Relaxed structures from a DFT study of Be on Si's site at the Si core of the Lomer edge dislocation in SiC (F-43m)

They can include metastable forms and reference structures, such as a clean host or a free molecule. Learned potentials proposed many of the starting structures, and made any amorphous part.

The defect in the dipole's cell (BeC280Si279, charge +2), relaxed in r2SCAN:
560
Lattice="15.3561 -15.482 -1.5404 15.3562 15.482 1.5401 0 0 12.3218" pbc="T T T"
Si 15.321 -13.821 0.002
C 13.92 -12.657 0
C 16.979 -12.726 0
Si 15.753 -9.407 0
Si 18.832 -9.44 0.001
Si 12.74 -9.333 0
Si 9.728 -9.221 0
C 14.28 -8.276 0.001
C 17.317 -8.309 0.001
C 20.429 -8.339 0.003
C 8.187 -8.205 0
C 11.272 -8.219 0.001
Si 6.661 -5.168 -0.003
Si 9.726 -5.192 0
Si 12.754 -5.113 0.004
Si 15.759 -5.023 0.005
Si 18.833 -4.954 0.001
Si 21.972 -4.872 0.001
Si 25.126 -4.87 0
C 8.209 -4.171 -0.011
C 5.197 -4.055 -0.002
C 11.209 -4.091 0.008
C 14.187 -3.947 0.009
C 17.223 -3.872 0.001
C 20.342 -3.789 0
C 26.754 -3.786 0
C 23.548 -3.686 0
Si 6.822 -1.106 -0.023
Si 9.636 -1.11 0.005
Si 12.399 -0.875 0.007
Si 4.12 -0.725 -0.001
Si 1.124 -0.589 0
Si 15.282 -0.619 0.001
Si 18.36 -0.523 0
Si 28.737 -0.517 0
Si 21.551 -0.367 0
Si 25.539 -0.365 0
C 15.074 -14.906 1.54
Si 14.076 -11.572 1.541
Si 17.128 -11.633 1.542
C 18.762 -10.556 1.542
C 15.667 -10.495 1.54
C 12.678 -10.383 1.54
Si 8.186 -7.199 1.541
Si 11.273 -7.207 1.543
Si 14.296 -7.216 1.543
Si 17.335 -7.204 1.543
Si 20.437 -7.193 1.542
Si 23.545 -7.189 1.542
C 6.649 -6.176 1.539
C 9.735 -6.189 1.543
C 12.782 -6.138 1.545
C 15.795 -6.099 1.546
C 18.868 -6.073 1.542
C 21.989 -6.024 1.541
Si 8.2 -3.18 1.523
Si 5.25 -3.031 1.542
Si 17.113 -2.773 1.543
Si 20.263 -2.667 1.541
Si 26.836 -2.663 1.54
Si 23.55 -2.533 1.54
C 6.798 -2.025 1.535
C 9.633 -2.048 1.545
C 3.94 -1.766 1.55
C 15.467 -1.687 1.544
C 18.558 -1.614 1.541
C 28.536 -1.61 1.54
C 21.771 -1.479 1.54
C 25.32 -1.479 1.54
Si 3.063 1.608 1.548
Si 16.398 1.662 1.543
Si 19.429 1.756 1.541
Si 27.651 1.754 1.54
Si 22.251 2.082 1.54
Si 24.83 2.081 1.54
C 4.792 2.669 1.544
C 11.542 2.654 1.537
C 14.727 2.747 1.536
C 17.799 2.826 1.539
C 20.693 3.043 1.54
C 26.386 3.042 1.54
C 23.54 3.318 1.54
Si 6.614 5.976 1.547
Si 9.746 5.973 1.545
Si 12.893 6.046 1.539
Si 15.976 6.083 1.539
Si 18.99 6.159 1.54
Si 21.999 6.265 1.54
C 8.184 7.131 1.543
C 11.297 7.141 1.541
C 14.412 7.177 1.539
C 17.452 7.214 1.539
C 20.461 7.272 1.54
Si 19.003 10.407 1.538
Si 12.915 10.539 1.54
Si 16.003 10.491 1.54
C 14.525 11.625 1.54
C 17.578 11.575 1.54
Si 11.149 -3.072 1.557
Si 14.087 -2.879 1.558
C 12.475 -1.82 1.572
Si 6.264 1.485 1.57
Si 9.996 1.535 1.601
Si 13.278 1.603 1.552
C 8.151 2.482 1.57
Si 15.318 -13.822 3.082
C 13.918 -12.657 3.08
C 16.974 -12.725 3.081
Si 15.753 -9.407 3.081
Si 18.832 -9.44 3.083
Si 12.739 -9.333 3.081
Si 9.727 -9.221 3.081
C 14.279 -8.277 3.081
C 17.317 -8.31 3.082
C 20.429 -8.338 3.082
C 8.186 -8.204 3.081
C 11.27 -8.22 3.081
Si 6.658 -5.164 3.08
Si 9.721 -5.179 3.083
Si 12.743 -5.1 3.086
Si 15.747 -5.011 3.087
Si 18.827 -4.95 3.082
Si 21.97 -4.87 3.081
Si 25.125 -4.869 3.081
C 8.197 -4.163 3.072
C 5.193 -4.055 3.081
C 11.199 -4.082 3.09
C 14.172 -3.934 3.093
C 17.215 -3.867 3.083
C 20.339 -3.788 3.081
C 26.753 -3.785 3.081
C 23.546 -3.686 3.081
Si 7.037 -1.028 3.099
Si 9.336 -1.033 3.097
Si 4.182 -0.67 3.09
Si 12.187 -0.672 3.088
Si 1.13 -0.581 3.083
Si 15.246 -0.587 3.083
Si 18.352 -0.517 3.081
Si 28.737 -0.516 3.081
Si 21.549 -0.366 3.081
Si 25.539 -0.365 3.081
C 5.914 0.393 3.082
C 10.447 0.397 3.071
C 2.81 0.52 3.081
C 13.558 0.512 3.079
C 16.651 0.574 3.08
C 19.753 0.672 3.08
C 27.329 0.67 3.08
C 22.722 1.066 3.08
C 24.36 1.065 3.08
Si 8.166 3.636 3.103
Si 4.908 3.777 3.087
Si 11.449 3.778 3.084
Si 14.593 3.851 3.079
Si 17.65 3.916 3.081
Si 20.604 4.094 3.081
Si 26.478 4.091 3.08
Si 23.541 4.28 3.08
C 6.587 4.815 3.089
C 9.77 4.808 3.085
C 12.959 4.923 3.078
C 16.057 4.988 3.079
C 19.049 5.104 3.08
C 22.01 5.263 3.081
C 25.073 5.261 3.08
Si 11.298 8.292 3.081
Si 14.405 8.291 3.08
Si 17.444 8.284 3.08
Si 20.461 8.291 3.08
C 12.868 9.413 3.08
C 15.947 9.399 3.08
C 18.96 9.364 3.079
C 9.746 9.458 3.081
Si 17.686 12.648 3.086
Si 14.639 12.723 3.081
C 16.278 13.813 3.081
C 15.073 -14.907 4.621
Si 14.076 -11.572 4.621
Si 17.128 -11.634 4.621
C 18.763 -10.557 4.62
C 15.667 -10.496 4.621
C 12.677 -10.384 4.621
Si 8.184 -7.196 4.622
Si 11.269 -7.204 4.621
Si 14.293 -7.215 4.621
Si 17.333 -7.203 4.621
Si 20.436 -7.192 4.62
Si 23.545 -7.189 4.62
C 6.65 -6.171 4.622
C 9.731 -6.186 4.621
C 12.779 -6.138 4.621
C 15.793 -6.099 4.621
C 18.866 -6.072 4.621
C 21.988 -6.024 4.62
Si 8.186 -3.172 4.627
Si 5.256 -3.013 4.628
Si 11.124 -3.028 4.622
Si 14.044 -2.833 4.621
Si 17.099 -2.764 4.621
Si 20.258 -2.665 4.621
Si 26.836 -2.662 4.621
Si 23.548 -2.532 4.621
C 9.61 -2.052 4.621
C 6.777 -2.042 4.623
C 3.937 -1.756 4.621
C 12.436 -1.764 4.62
C 15.456 -1.676 4.621
C 18.553 -1.613 4.621
C 28.534 -1.61 4.621
C 21.768 -1.479 4.621
C 25.319 -1.479 4.621
Si 6.235 1.449 4.633
Si 10.121 1.458 4.624
Si 3.054 1.602 4.625
Si 13.312 1.605 4.622
Si 16.409 1.662 4.621
Si 19.433 1.756 4.621
Si 27.65 1.753 4.621
Si 22.252 2.081 4.621
Si 24.83 2.081 4.621
C 8.181 2.435 4.622
C 4.785 2.665 4.622
C 11.581 2.663 4.621
C 14.749 2.755 4.621
C 17.807 2.827 4.621
C 20.696 3.044 4.621
C 26.386 3.042 4.62
C 23.541 3.318 4.621
Si 6.616 5.975 4.624
Si 9.751 5.973 4.623
Si 12.896 6.047 4.621
Si 15.978 6.084 4.621
Si 18.992 6.16 4.621
Si 21.999 6.266 4.621
C 8.186 7.13 4.622
C 11.299 7.143 4.621
C 14.415 7.177 4.621
C 17.453 7.215 4.621
C 20.462 7.274 4.621
Si 19 10.408 4.621
Si 12.915 10.539 4.621
Si 16.001 10.49 4.622
C 14.523 11.624 4.621
C 17.573 11.573 4.624
Si 9.325 -1.026 6.147
Si 15.32 -13.822 6.161
C 13.919 -12.658 6.161
C 16.975 -12.726 6.161
Si 15.753 -9.408 6.16
Si 18.832 -9.441 6.159
Si 12.738 -9.333 6.16
Si 9.726 -9.22 6.16
C 14.279 -8.278 6.159
C 17.317 -8.31 6.16
C 20.428 -8.339 6.158
C 8.185 -8.204 6.161
C 11.269 -8.219 6.159
Si 6.658 -5.155 6.165
Si 9.718 -5.176 6.16
Si 12.742 -5.098 6.155
Si 15.745 -5.009 6.156
Si 18.826 -4.95 6.16
Si 21.97 -4.871 6.16
Si 25.126 -4.869 6.161
C 8.201 -4.165 6.174
C 5.19 -4.052 6.166
C 11.2 -4.082 6.15
C 14.171 -3.931 6.15
C 17.215 -3.866 6.159
C 20.338 -3.788 6.161
C 26.754 -3.785 6.161
C 23.546 -3.686 6.161
Si 7.027 -1.043 6.19
Si 4.185 -0.672 6.164
Si 12.183 -0.67 6.155
Si 1.133 -0.581 6.162
Si 15.245 -0.586 6.159
Si 18.352 -0.517 6.16
Si 28.737 -0.515 6.161
Si 21.549 -0.366 6.161
Si 25.539 -0.365 6.161
C 5.904 0.384 6.158
C 10.454 0.394 6.168
C 2.808 0.518 6.162
C 13.559 0.512 6.162
C 16.652 0.574 6.162
C 19.753 0.672 6.161
C 27.329 0.67 6.161
C 22.722 1.066 6.161
C 24.36 1.065 6.161
Si 8.169 3.623 6.152
Si 4.91 3.77 6.163
Si 11.451 3.778 6.16
Si 14.595 3.852 6.162
Si 17.65 3.917 6.161
Si 20.604 4.094 6.161
Si 26.477 4.09 6.161
Si 23.54 4.28 6.161
C 6.589 4.81 6.156
C 9.772 4.807 6.157
C 12.96 4.924 6.163
C 16.058 4.988 6.163
C 19.049 5.105 6.162
C 22.009 5.263 6.161
C 25.072 5.261 6.161
Si 11.298 8.293 6.161
Si 14.405 8.291 6.162
Si 17.445 8.286 6.162
Si 20.462 8.295 6.162
C 12.869 9.414 6.161
C 15.947 9.399 6.163
C 18.96 9.367 6.163
C 9.746 9.459 6.161
Si 14.64 12.726 6.162
Si 17.694 12.661 6.164
C 16.275 13.813 6.161
Si 10.012 1.524 7.65
C 15.079 -14.907 7.702
Si 14.076 -11.572 7.701
Si 17.128 -11.634 7.7
C 18.761 -10.557 7.7
C 15.667 -10.496 7.701
C 12.678 -10.383 7.701
Si 8.185 -7.197 7.7
Si 11.272 -7.206 7.698
Si 14.296 -7.216 7.697
Si 17.335 -7.204 7.698
Si 20.438 -7.195 7.699
Si 23.544 -7.19 7.699
C 6.649 -6.176 7.703
C 9.735 -6.19 7.698
C 12.782 -6.139 7.694
C 15.795 -6.099 7.695
C 18.869 -6.074 7.699
C 21.989 -6.025 7.7
Si 8.169 -3.151 7.723
Si 11.143 -3.066 7.681
Si 5.286 -2.991 7.705
Si 14.078 -2.869 7.685
Si 17.11 -2.771 7.699
Si 20.262 -2.666 7.701
Si 26.838 -2.662 7.701
Si 23.55 -2.532 7.701
C 6.802 -2.016 7.726
C 9.63 -2.05 7.691
C 3.946 -1.754 7.703
C 12.469 -1.813 7.673
C 15.465 -1.684 7.698
C 18.557 -1.614 7.701
C 28.537 -1.61 7.701
C 21.77 -1.479 7.701
C 25.32 -1.479 7.701
Si 6.227 1.416 7.719
Si 3.06 1.604 7.701
Si 13.282 1.604 7.69
Si 16.4 1.663 7.698
Si 19.43 1.756 7.7
Si 27.65 1.753 7.701
Si 22.251 2.081 7.701
Si 24.83 2.08 7.701
C 8.17 2.467 7.68
C 4.789 2.663 7.698
C 11.55 2.655 7.703
C 14.731 2.748 7.705
C 17.8 2.826 7.702
C 20.694 3.043 7.701
C 26.385 3.041 7.701
C 23.54 3.317 7.701
Si 6.615 5.974 7.694
Si 9.748 5.974 7.696
Si 12.894 6.047 7.702
Si 15.977 6.084 7.703
Si 18.991 6.16 7.702
Si 21.998 6.266 7.701
C 8.184 7.131 7.699
C 11.298 7.143 7.7
C 14.413 7.177 7.703
C 17.453 7.216 7.703
C 20.462 7.274 7.702
Si 19.005 10.415 7.705
Si 12.916 10.54 7.702
Si 16.005 10.495 7.702
C 14.524 11.625 7.702
C 17.576 11.578 7.702
Si 15.322 -13.821 9.24
C 13.921 -12.657 9.241
C 16.979 -12.726 9.242
Si 15.753 -9.407 9.24
Si 18.831 -9.441 9.24
Si 12.74 -9.333 9.24
Si 9.728 -9.22 9.241
C 14.28 -8.276 9.24
C 17.317 -8.309 9.24
C 20.429 -8.34 9.24
C 8.187 -8.205 9.24
C 11.271 -8.219 9.24
Si 6.66 -5.164 9.242
Si 9.723 -5.189 9.237
Si 12.754 -5.112 9.233
Si 15.758 -5.022 9.235
Si 18.833 -4.954 9.24
Si 21.972 -4.872 9.241
Si 25.126 -4.87 9.241
C 8.207 -4.172 9.248
C 5.201 -4.051 9.243
C 11.209 -4.093 9.228
C 14.186 -3.947 9.228
C 17.223 -3.872 9.239
C 20.342 -3.789 9.241
C 26.755 -3.785 9.241
C 23.548 -3.686 9.241
Be 6.737 -1.132 9.229
Si 9.616 -1.117 9.221
Si 12.348 -0.838 9.231
Si 4.224 -0.655 9.234
Si 1.142 -0.579 9.24
Si 15.271 -0.611 9.238
Si 18.357 -0.522 9.241
Si 28.74 -0.515 9.241
Si 21.551 -0.367 9.241
Si 25.54 -0.365 9.241
C 5.959 0.376 9.244
C 2.822 0.518 9.243
C 13.518 0.513 9.243
C 10.07 0.552 9.242
C 16.644 0.576 9.242
C 19.751 0.673 9.242
C 27.331 0.67 9.241
C 22.722 1.066 9.241
C 24.36 1.065 9.241
Si 8.154 3.652 9.219
Si 4.906 3.77 9.236
Si 11.433 3.776 9.238
Si 14.583 3.849 9.242
Si 17.645 3.916 9.241
Si 20.602 4.094 9.241
Si 26.477 4.09 9.241
Si 23.539 4.28 9.241
C 6.581 4.82 9.232
C 9.762 4.815 9.237
C 12.949 4.919 9.244
C 16.05 4.985 9.243
C 19.046 5.103 9.242
C 22.008 5.263 9.241
C 25.072 5.261 9.241
Si 11.297 8.292 9.241
Si 14.405 8.292 9.242
Si 17.446 8.287 9.243
Si 20.462 8.294 9.242
C 12.868 9.413 9.242
C 15.947 9.4 9.242
C 18.961 9.367 9.244
C 9.745 9.458 9.241
Si 14.644 12.727 9.242
Si 17.705 12.666 9.241
C 16.28 13.814 9.242
Si 6.254 1.455 10.731
C 15.078 -14.904 10.782
Si 14.077 -11.571 10.781
Si 17.129 -11.633 10.781
C 18.762 -10.556 10.783
C 15.668 -10.495 10.782
C 12.678 -10.382 10.781
Si 8.187 -7.2 10.781
Si 11.275 -7.208 10.781
Si 14.298 -7.217 10.781
Si 17.337 -7.205 10.781
Si 20.439 -7.195 10.782
Si 23.545 -7.19 10.782
C 6.649 -6.179 10.781
C 9.739 -6.191 10.78
C 12.784 -6.138 10.78
C 15.798 -6.1 10.781
C 18.871 -6.075 10.781
C 21.99 -6.026 10.782
Si 8.188 -3.167 10.771
Si 11.169 -3.109 10.776
Si 5.281 -3.013 10.776
Si 14.119 -2.911 10.778
Si 17.124 -2.78 10.78
Si 20.267 -2.668 10.781
Si 26.838 -2.663 10.781
Si 23.551 -2.533 10.781
C 9.657 -2.056 10.773
C 6.831 -2.006 10.764
C 12.511 -1.868 10.775
C 3.952 -1.764 10.774
C 15.478 -1.696 10.78
C 18.562 -1.616 10.781
C 28.538 -1.61 10.781
C 21.772 -1.48 10.781
C 25.321 -1.479 10.782
Si 3.069 1.61 10.772
Si 9.887 1.604 10.77
Si 13.247 1.601 10.779
Si 16.389 1.663 10.78
Si 19.426 1.756 10.781
Si 27.651 1.754 10.781
Si 22.249 2.081 10.781
Si 24.83 2.081 10.781
C 8.122 2.519 10.772
C 11.507 2.646 10.783
C 4.793 2.668 10.784
C 14.709 2.741 10.782
C 17.792 2.825 10.782
C 20.691 3.043 10.782
C 26.386 3.042 10.781
C 23.539 3.317 10.781
Si 6.614 5.974 10.779
Si 9.744 5.975 10.78
Si 12.891 6.046 10.782
Si 15.975 6.083 10.782
Si 18.989 6.159 10.781
Si 21.998 6.265 10.781
C 8.183 7.131 10.781
C 11.295 7.142 10.782
C 14.411 7.177 10.782
C 17.451 7.214 10.782
C 20.46 7.271 10.781
Si 19.008 10.414 10.783
Si 12.916 10.54 10.782
Si 16.005 10.494 10.78
C 14.526 11.625 10.782
C 17.579 11.576 10.779
C 2.824 0.53 12.322
C 6.022 0.456 12.328
C 13.51 0.516 12.32
C 9.992 0.586 12.323
C 16.644 0.577 12.321
C 19.751 0.673 12.322
C 27.331 0.671 12.322
C 22.722 1.066 12.322
C 24.36 1.065 12.322
Si 8.148 3.655 12.33
Si 4.908 3.775 12.321
Si 11.43 3.776 12.323
Si 14.581 3.849 12.32
Si 17.644 3.916 12.322
Si 20.602 4.094 12.322
Si 26.478 4.091 12.321
Si 23.54 4.28 12.322
C 6.58 4.822 12.328
C 9.759 4.812 12.325
C 12.947 4.919 12.32
C 16.049 4.984 12.32
C 19.045 5.103 12.321
C 22.008 5.263 12.322
C 25.073 5.261 12.321
Si 11.297 8.292 12.322
Si 14.405 8.292 12.321
Si 17.445 8.285 12.321
Si 20.461 8.29 12.321
C 12.868 9.413 12.322
C 15.947 9.4 12.321
C 18.961 9.364 12.321
C 9.745 9.457 12.322
Si 14.643 12.724 12.321
Si 17.697 12.652 12.317
C 16.284 13.813 12.321
